Ra<sub>2</sub>Ba<sub>3</sub>Ta<sub>4</sub>O<sub>15</sub> [P-3m1, No. 164] by DFT (r2SCAN) => density 8.60 g/cc, cohesive energy (E<sub>coh</sub>) 6.77 eV/atom
Y<sub>24</sub>Al<sub>7</sub>IrO<sub>48</sub> [P1, No. 1] by DFT (r2SCAN) => density 5.19 g/cc, formation energy ΔE<sub>cp</sub> relative to the most competing phases 50 meV/atom, cohesive energy (E<sub>coh</sub>) 6.97 eV/atom
LaCo<sub>4</sub>B [P6/mmm, No. 191] by DFT (r2SCAN) => density 8.20 g/cc, formation energy ΔE<sub>cp</sub> relative to the most competing phases 96 meV/atom, cohesive energy (E<sub>coh</sub>) 4.94 eV/atom, electronic density of states at the Fermi level N(E<sub>F</sub>) 0.56 per eV per atom
Ba<sub>7</sub>CaLa<sub>16</sub>Cu<sub>4</sub>Pt<sub>4</sub>O<sub>40</sub> [P1, No. 1] by r²SCAN+U => density 7.29 g/cc, formation energy ΔE<sub>cp</sub> relative to the most competing phases 22 meV/atom
InGa2AlO6 [P-1] by DFT (r2SCAN) => density 5.66 g/cc, formation energy ΔE<sub>cp</sub> relative to the most competing phases 42 meV/atom, cohesive energy (E<sub>coh</sub>) 5.14 eV/atom
TaCo3Ga2 [P-3m1] by DFT (r2SCAN) => density 11.01 g/cc, formation energy ΔE<sub>cp</sub> relative to the most competing phases 34 meV/atom, cohesive energy (E<sub>coh</sub>) 4.88 eV/atom, electronic density of states at the Fermi level N(E<sub>F</sub>) 0.22 per eV per atom
ScIrO<sub>4</sub> [P2<sub>1</sub>/c, No. 14] by DFT (r2SCAN) => density 7.46 g/cc, formation energy ΔE<sub>cp</sub> relative to the most competing phases 29 meV/atom, cohesive energy (E<sub>coh</sub>) 5.81 eV/atom
Ti<sub>2</sub>MoIn [Fm-3m, No. 225] by DFT (r2SCAN) => density 7.43 g/cc, formation energy ΔE<sub>cp</sub> relative to the most competing phases 96 meV/atom, cohesive energy (E<sub>coh</sub>) 4.55 eV/atom, electronic density of states at the Fermi level N(E<sub>F</sub>) 0.70 per eV per atom
Sc24Ti8N33 [Fmm2], no spin by DFT (r2SCAN) => density 4.53 g/cc, cohesive energy (E<sub>coh</sub>) 6.51 eV/atom, electronic density of states at the Fermi level N(E<sub>F</sub>) 0.146 per eV per atom
AgCdInS<sub>3</sub> [Cm, No. 8] by DFT (r2SCAN) => density 4.79 g/cc, formation energy ΔE<sub>cp</sub> relative to the most competing phases 16 meV/atom, cohesive energy (E<sub>coh</sub>) 3.17 eV/atom
LaSnO [P4/nmm, No. 129] by DFT (r2SCAN) => density 6.19 g/cc, formation energy ΔE<sub>cp</sub> relative to the most competing phases 42 meV/atom, cohesive energy (E<sub>coh</sub>) 5.66 eV/atom, electronic density of states at the Fermi level N(E<sub>F</sub>) 0.24 per eV per atom
Mg<sub>4</sub>ZnSe<sub>5</sub> [Cmc2<sub>1</sub>, No. 36] by DFT (r2SCAN) => density 3.62 g/cc, formation energy ΔE<sub>cp</sub> relative to the most competing phases 7 meV/atom, cohesive energy (E<sub>coh</sub>) 3.44 eV/atom
Ti<sub>2</sub>GaSb<sub>3</sub> [P-4m2, No. 115] by DFT (r2SCAN) => density 7.24 g/cc, cohesive energy (E<sub>coh</sub>) 3.72 eV/atom, electronic density of states at the Fermi level N(E<sub>F</sub>) 0.42 per eV per atom
Os<sub>2</sub>Ge [Pnma, No. 62] by DFT (r2SCAN) => density 17.79 g/cc, formation energy ΔE<sub>cp</sub> relative to the most competing phases 357 meV/atom, cohesive energy (E<sub>coh</sub>) 6.38 eV/atom, electronic density of states at the Fermi level N(E<sub>F</sub>) 0.58 per eV per atom
half-Heusler ThRhSb by DFT (r2SCAN) => density 10.07 g/cc, formation energy ΔE<sub>cp</sub> relative to the most competing phases -118 meV/atom, cohesive energy (E<sub>coh</sub>) 5.82 eV/atom
YBiTe<sub>3</sub> [R3m, No. 160] by rev-vdW-DF2 => density 6.59 g/cc, formation energy ΔE<sub>cp</sub> relative to the most competing phases 22 meV/atom; vs expt.: YBiTe3 (Bi2Te2S type, R-3m): density 6.78 g/cm³ (directly measured density)
Y<sub>4</sub>Mg<sub>3</sub>Zn [P4/mmm, No. 123] by DFT (r2SCAN) => density 3.88 g/cc, formation energy ΔE<sub>cp</sub> relative to the most competing phases 5 meV/atom, cohesive energy (E<sub>coh</sub>) 3.06 eV/atom, electronic density of states at the Fermi level N(E<sub>F</sub>) 0.83 per eV per atom
InAlSe<sub>2</sub> [I4/mcm, No. 140] by r²SCAN+rVV10 => density 4.96 g/cc, formation energy ΔE<sub>cp</sub> relative to the most competing phases -48 meV/atom, cohesive energy (E<sub>coh</sub>) 3.78 eV/atom, electronic density of states at the Fermi level N(E<sub>F</sub>) 0.05 per eV per atom
Ti<sub>2</sub>Nb<sub>2</sub>C<sub>3</sub> [R-3m, No. 166], spin polarisation off by DFT (r2SCAN) => density 6.26 g/cc, cohesive energy (E<sub>coh</sub>) 7.16 eV/atom, electronic density of states at the Fermi level N(E<sub>F</sub>) 0.32 per eV per atom
CoPd2Te2 [Ibam] by DFT (r2SCAN) => density 9.54 g/cc, formation energy ΔE<sub>cp</sub> relative to the most competing phases 72 meV/atom, cohesive energy (E<sub>coh</sub>) 3.72 eV/atom, electronic density of states at the Fermi level N(E<sub>F</sub>) 0.39 per eV per atom
NaF [F-43m, No. 216] by DFT (r2SCAN) => density 2.15 g/cc, formation energy ΔE<sub>cp</sub> relative to the most competing phases 138 meV/atom, cohesive energy (E<sub>coh</sub>) 3.79 eV/atom; vs expt.: NaF (Fm-3m): cohesive energy 181.9 kcal/mol; NaF (villiaumite, Fm-3m): density 2.8 g/cm³ (mineral specific gravity)
PrLu<sub>31</sub>O<sub>32</sub>(O<sub>2</sub>)<sub>16</sub> [Cm, No. 8] by DFT (r2SCAN) => density 9.35 g/cc, formation energy ΔE<sub>cp</sub> relative to the most competing phases 28 meV/atom
LaPd2In2 [P21/m] by MS2 => density 9.17 g/cc, electronic density of states at the Fermi level N(E<sub>F</sub>) 0.44 per eV per atom
In<sub>24</sub>Al<sub>12</sub>ON<sub>36</sub> [P1, No. 1], spin polarisation off by DFT (r2SCAN) => density 6.05 g/cc, cohesive energy (E<sub>coh</sub>) 4.36 eV/atom